| Formula | Space group | System | Theory | Remark | Result |
|---|---|---|---|---|---|
| 2H-WSe2 | P63/mmc | interstitial Mg | r2SCAN+rVV10 with HSE06 band edges | further charges may be stable | number of singly occupied orbitals in the +2 charge state 0.00; number of singly occupied orbitals in the +1 charge state 1; number of singly occupied orbitals in the 0 charge state 0.00 |
| Ag1 P1 S1 | Pnma | (100) surface, outermost layer S, subsurface Ag | DFT (r2SCAN) | - | unoccupied surface-state depth (Ec − Ess) 0.14 eV; azimuthally averaged tensile surface stress 0.2 N/m |
| Ba1 Li2 Si1 | Pmmn | (001) surface, outermost layer Ba, subsurface Si | DFT (r2SCAN) | - | surface energy σ 0.7 J/m^2 |
| bismuthinite (Bi2S3) | Pnma | V on Bi's site, site 4c at 0.01 0.25 0.17, in the growth that favours it most | r2SCAN+rVV10 with HSE06 band edges | - | midgap formation energy 1.30 eV |
| Se3 Y2 | Fddd | Y self-interstitial (Y_i) | r2SCAN+rVV10 with HSE06 band edges | further charges may be stable | ε(3+/2+) − Ev 1.78 eV; Ec − ε(3+/2+) 0.29 eV; ε(2+/1+) − Ev 1.98 eV; Ec − ε(2+/1+) 0.10 eV; ε(1+/0) − Ev 2.05 eV; Ec − ε(1+/0) 0.03 eV |
| chalcopyrite ZnGeP2 | I-42d | - | DFT (r2SCAN) | - | distance between the nearest germanium and phosphorus atoms 2.33 Å; distance between the nearest zinc and phosphorus atoms 2.36 Å |
| B2 Ba2 Mg1 O6 | R-3m | N replacing O (N_O) | r2SCAN with HSE06 band edges | - | number of singly occupied orbitals in the +1 charge state 2; number of singly occupied orbitals in the 0 charge state 1; number of singly occupied orbitals in the -1 charge state 0.00 |
| LiSbF6 | R-3 | interstitial F | hybrid DFT (HSE06) | - | ε(1+/0) − Ev 1.59 eV; Ec − ε(1+/0) 6.17 eV; ε(0/1-) − Ev 3.42 eV; Ec − ε(0/1-) 4.34 eV |
| As1 Cu1 Ga2 Se2 | I-4m2 | H interstitial (H_i), at the chemical potential limit most favorable to the defect | r2SCAN with HSE06 band edges | further charges may be stable | midgap formation energy 1.67 eV |
| Ga1 In1 O4 Zn1 | P2/m | Zn monovacancy (V_Zn), chemically ordered alloy | hybrid DFT (HSE06) | the host may rearrange around v_Zn(+1); a lower state of v_Zn(+1) may be missing | spin magnetic moment in the +1 charge state 1 μ_B |
| defect chalcopyrite ZnAl2Se4 | - | Se self-interstitial (Se_i) | r2SCAN with HSE06 band edges | - | luminescence band width at room temperature for capture of an electron by the defect with charge +1 0.48 eV |
| GeSb4S7 | P21/m | (103) surface, ending in S over S, half a plane of Ge2S2, Sb, Sb, S, Sb and S, from the bulk band edges | hybrid DFT (HSE06) | - | ionization potential (IP) 5.8 eV |
| TmBi2O4Cl | P4/mmm | (102) surface, ending in O over O and Bi, from the bulk band edges | DFT (r2SCAN) | 4f levels left out | EA 4.1 eV |
| B4 Fe1 Mn3 | Pm | (100) surface, outermost layer a half layer of MnB, subsurface MnB and MnB | DFT (r2SCAN) | - | work function 4.5 eV |
| Ba3 O9 Ta2 Zn1 | P-3m1 | (10-11) surface, outermost layer a half layer of ZnO2, subsurface BaO | DFT (r2SCAN) | - | energy of occupied surface states above the valence band maximum 0.43 eV; unoccupied surface-state depth (Ec − Ess) 0.45 eV; azimuthally averaged tensile surface stress -0.5 N/m |
| Ca2SiSe4 | Pnma | Se on Si's site, in the growth that favours it most | r2SCAN+rVV10 with HSE06 band edges | further charges may be stable | E_f(q = +2, EF = E_VBM) 0.38 eV; E_f(q = +1, EF = E_VBM) 1.13 eV; E_f(q = 0, EF = E_VBM) 1.79 eV; E_f(q = -1, EF = E_VBM) 3.82 eV; E_f(q = -2, EF = E_VBM) 6.01 eV |